First-principles data

compound	symmetry	system	method	remark	result
Mo1 S4 Ti1	P-6m2, No. 187	neutral Mo-on-Ti antisite (Mo_Ti), 24-atom host supercell, chemical potentials taken from the elemental phases	PBE+D3(BJ)	-	formation energy 1.38 eV
Al3 Cu1 Ni1 Pt1	P4mm, No. 99	neutral Al-on-Cu antisite (Al_Cu), 24-atom host supercell, chemical potentials taken from the elemental phases	r2SCAN	-	formation energy 1.17 eV
As1 Br1 Pt1	P3m1, No. 156	2D slab, 3-layer	PBE	doubtful: the smearing may have much effect on the result	electron affinity 5.23 eV
Mg1 O1	-	(110) face, film thickness 6.0 Å	PBE	-	mean distance to the nearest neighbour 2.010 Å; distance between the film's outermost nuclei 4.417 Å; shortest distance between two atoms 2.003 Å
RhNiAl2	P4/mmm	-	PBE	without LO-TO splitting	highest zone-center phonon 384 cm-1
Mo4 S2 Se5 Te1	P3m1, No. 156	P dopant on a S site (P_S) (site 1 of 2), 1-in-6 replacement	LDA	doubtful: it includes the strain energy of another functional's geometry	substitution energy 1.57 eV
O6 Sn1 Sr2 Ti1	P4mm, No. 99	-	PBE	doubtful: it includes the strain energy of another functional's geometry	formation energy -2.55 eV/atom
rhombohedral SbI3	-	-	r²SCAN+D3(BJ)	doubtful	electron effective mass 0.64 m_e
BiSbSe3	Pnma	(100) surface, 17.4 Å film	HSE06@PBE	-	electron affinity 4.08 eV
tetragonal ZrOS	P4/nmm, No. 129	Se dopant on a S site (Se_S), 1-in-8 replacement	PBE	-	substitution energy 0.56 eV
Hg1 Se1 Te1 Zn1	R3m, No. 160	(11-20) face, film thickness 4.3 Å	LDA	-	ionization potential 5.63 eV
C1 Hf3 N2	P2/m, No. 10	-	MACE-MPA-0 (machine-learned potential)	-	shear modulus (Hill average) 178.7 GPa; Young's modulus (Hill average) 444.9 GPa; Poisson's ratio (Hill average) 0.245